We ran r²SCAN+rVV10 on melt-quenched amorphous SnZnOx (Sn:Zn = 75:25) (remark: a learned potential made the glass) and found that its dens. is 6.434 g/cc, its Young's modulus of elasticity is 126.969 GPa, its cation coordination number (mean) is 5.523, its average nearest-neighbor bond length is 2.054 Å and its ΔE_form is -1.716 eV per atom.
When a-Fe0.62B0.21Ga0.17 is calculated with r2SCAN meta-GGA (remark: a learned potential made the glass), the mass density ρm is 7.34 g/cc.
We ran r2SCAN meta-GGA on a-Ti0.43Zr0.3Si0.27 (remark: a learned potential made the glass) and found that its mass density ρm is 5.14 g/cc.
When melt-quenched amorphous Te0.44Ge0.38S0.18 is calculated with a learned potential, the dens. is 4.748 g/cc, the atomic density is 31.935 atoms/nm³ and the mean number of nearest neighbours per atom is 2.825.
When amorphous Hf58Ge30Si12 oxide is calculated with r²SCAN+rVV10 (remark: a learned potential made the glass), the mass density ρm is 6.76 g/cc.
We ran r²SCAN+rVV10 on melt-quenched amorphous La0.79Mg0.21O1.4 (remark: a learned potential made the glass) and found that its dens. is 5.817 g/cc, its Young's modulus of elasticity is 78.153 GPa, its cation coordination number (mean) is 5.910, its average nearest-neighbor bond length is 2.381 Å and its ΔE_form is -3.480 eV per atom.
When melt-quenched amorphous Se0.76S0.14Ge0.1 is calculated with r²SCAN+rVV10 (remark: a learned potential made the glass), the mass density ρm is 3.94 g/cc.
When melt-quenched amorphous Al0.39Zn0.35In0.26O1.32 is calculated with r²SCAN+rVV10 (remark: a learned potential made the glass), the dens. is 5.098 g/cc, the Young's modulus of elasticity is 117.837 GPa, the cation coordination number (mean) is 4.663, the average nearest-neighbor bond length is 1.970 Å and the ΔE_form is -2.315 eV per atom.